When GeBiInTe4 [P2] is calculated with LDA, the formation energy is -0.09 eV per atom.

When RbO4I [F-43m] is calculated with PBE, the mean electron effective mass is 0.64 electron masses.

We ran PBE on tungsten triselenide [P-42$_{1}$m] and found that its formation energy is -0.02 eV per atom.

When Zn$_{5}$SSe$_{2}$Te$_{2}$ [Imm2] is calculated with r2SCAN, the volume is 24.3 Å³ per atom.

When GaB$_{2}$N$_{2}$P [P3m1] is calculated with PET-OMAD-S (machine-learned potential), the shear modulus (Hill average) is 111.2 GPa, the Young's modulus (Hill average) is 282.1 GPa, the elastic constant C11 is 317.4 GPa, the elastic constant C12 is 160.5 GPa, the elastic constant C13 is 94.27 GPa and the elastic constant C33 is 507.0 GPa.

We ran MACE-MPA-0+D3(BJ) (machine-learned potential) on Na$_{2}$TaNbO$_{6}$ [R-3] and found that its elastic constant C11 is 264.4 GPa, its elastic constant C12 is 84.65 GPa, its elastic constant C13 is 87.17 GPa, its elastic constant C33 is 235.2 GPa and its elastic constant C44 is -0.15 GPa.

We ran MACE-MPA-0 (machine-learned potential) on lanthanum lutetium oxide [P2$_{1}$/m] (+1% biaxial strain parallel to (001)) and found that its volume is 14.7 Å³ per atom.

We ran LDA on InScO$_{3}$ [R3c] (at 5 GPa) and found that its mean electron effective mass is 0.40 electron masses.

We ran PBEsol on In$_{3}$PAs$_{2}$ [I-4m2] and found that its lattice constant a is 4.262 Å, its lattice constant c is 18.02 Å, its density is 5.329 g/cm³, its mean distance to the nearest neighbour is 2.597 Å, its shortest distance from As to its first shell of neighbours is 2.627 Å and its longest distance from As to its first shell of neighbours is 2.627 Å.

We ran MACE-MPA-0 (machine-learned potential) on Pb$_{2}$TiSnO$_{6}$ [Fm-3m] (+2% strain applied along the [110] axis) and found that its energy relative to the unstrained cell is 0.962 meV/atom and its uniaxial stress, positive in tension is 2.275 GPa.

We ran PBE+U on GdHf$_{2}$Al$_{2}$ [P4$_{2}$/mnm] and found that its largest spin moment on one atom is 7.060 μB.

We ran PBE on hafnium silicate [Pmc2$_{1}$] and found that its density is 3.682 g/cm³, its mean distance to the nearest neighbour is 1.734 Å, its lattice constant a is 5.922 Å, its lattice constant b is 7.972 Å, its lattice constant c is 5.170 Å and its mean distance from the Hf site to its 4 nearest neighbours is 1.947 Å. In the lab, HfSiO4 (phase not stated) shows a density of 6.97 g/cm³.

When SnSi$_{2}$ [I-4m2] is calculated with PBE, the lattice constant a is 4.139 Å, the lattice constant c is 17.63 Å, the density is 3.845 g/cm³, the mean distance to the nearest neighbour is 2.512 Å and the shortest distance from Sn to another atom is 2.589 Å.

When Ga$_{3}$Al$_{3}$P$_{2}$As$_{4}$ [P3m1] (+1.12% [1-100]/[0001] shear strain) is calculated with PBEsol, the mean distance to the nearest neighbour is 2.405 Å, the shortest distance from Ga to its first shell of neighbours is 2.369 Å and the longest distance from Ga to its first shell of neighbours is 2.454 Å.

When CSi$_{7}$ [R3] (-1.5% [11-20] uniaxial strain, lateral dimensions fixed) is calculated with PBEsol, the density of states within about 0.2 eV of the Fermi level is 0.148 states/eV per atom, the energy relative to the unstrained cell is 2.126 meV/atom and the uniaxial stress, positive in tension is -2.919 GPa.

We ran PET-OMat-S (machine-learned potential) on BAl$_{3}$PSbAs$_{2}$ [Amm2] and found that its shear modulus (Hill average) is 46.90 GPa and its Young's modulus (Hill average) is 116.2 GPa.

When PbSi$_{5}$ [P-1] is calculated with PET-OMat-S (machine-learned potential), the formation energy is 0.22 eV per atom.

When potassium tantalate [Pm-3m] (-2% biaxial strain parallel to (001)) is calculated with PET-OMat-S (machine-learned potential), the lowest optical phonon at the zone centre (negative if imaginary) is -141.9 cm⁻¹.

When HfReS$_{2}$Se$_{2}$ [P-6m2] (+2.4% biaxial strain parallel to (0001)) is calculated with PBE, the density of states within about 0.2 eV of the Fermi level is 0.393 states/eV per atom.

We ran PET-MAD-S 1.6 (machine-learned potential) on ordered Al$_{0.75}$In$_{0.25}$N [P-43m] (at 1.5 GPa) and found that its lowest optical phonon at the zone centre (negative if imaginary) is 207.0 cm⁻¹.

We ran PBE on ErLa$_{15}$Ni$_{13}$ [Amm2] and found that its volume is 23.0 Å³ per atom.

When Ho8CoGa3 [P63mc] is calculated with PBE, the lattice constant a is 9.961 Å and the lattice constant c is 6.902 Å.

When Cd$_{3}$MnTe$_{4}$ [Pmm2] (+1.5% biaxial strain parallel to (001)) is calculated with r2SCAN, the lattice constant a is 4.664 Å, the lattice constant b is 9.335 Å, the lattice constant c is 6.353 Å, the density is 5.418 g/cm³, the mean distance to the nearest neighbour is 2.797 Å and the shortest distance from Te to its first shell of neighbours is 2.749 Å.

We ran PBE on K$_{3}$MoBr$_{6}$ [Fm-3m] and found that its calculated band gap is 1.58 eV.

When InAlO3 [R3c] is calculated with revPBE, the mean electron effective mass is 0.29 electron masses.

When B1 yttrium nitride is calculated with PBEsol, the shear modulus (Hill average) is 130.5 GPa, the Young's modulus (Hill average) is 312.6 GPa, the elastic constant C11 is 353.1 GPa, the elastic constant C12 is 81.94 GPa, the elastic constant C44 is 127.3 GPa and the Poisson's ratio (Hill average) is 0.198.

We ran HSEsol on ordered ZnS$_{0.8}$Se$_{0.2}$ [I-4m2] (+1.2% biaxial strain parallel to (001)) and found that its calculated smallest direct gap is 2.922 eV.

We ran PBEsol on purple plague (AuAl2) [Fm-3m] (-0.8% uniaxial strain along [001]) and found that its lowest optical phonon at the zone centre (negative if imaginary) is 229.3 cm⁻¹.

We ran PET-OMat-S (machine-learned potential) on ordered TaW₀.₅Mo₀.₅P₂ [P3m1] and found that its bulk modulus is 207 GPa.

When L12 Cu$_{3}$Ag (-2% biaxial strain parallel to (001)) is calculated with PBEsol, the lowest optical phonon at the zone centre (negative if imaginary) is 125.3 cm⁻¹.

We ran PBEsol on CaCuSe$_{2}$ [P4/mmm] and found that its volume is 22.3 Å³ per atom.

We ran LDA+U on sodium tungstate [Fd-3m] and found that its calculated smallest direct gap is 4.862 eV.